rev-vdW-DF2 predicts that the band of the O-H stretch of OH bonded to Hf (the 3rd highest in wavenumber of 3 such; one mode per cell) at the reacting site before the step Hf-O-H* + AlMe3 → Hf-O-AlMe2* + CH4 (earlier: HfCl4 binds at O-H and loses Cl as HCl, then H2O replaces the grafted group's Cl with OH, releasing HCl (three times)) on α-cristobalite SiO2(101) with 4.9 single silanols per nm² (1.6 nm² cell) has a mean length of the stretching bonds of 0.973 Å.